{"formula": "silica", "sg": "P4_12_12", "case": "under 6 GPa pressure", "xc": "PET-OMAD-S (machine-learned potential)", "enthalpy relative to the I4/mmm phase [meV per atom]": -180.3}
{"formula": "MoHfSiN", "sg": "R3m", "xc": "DFT-PBEsol", "theoretical density [g/cm³]": 9.585, "avg. NN distance r_NN [Å]": 2.266, "cell parameter a [Å]": 3.168, "c [Å]": 18.93, "avg. NN distance at the Mo site (3 neighbors) [Å]": 2.132}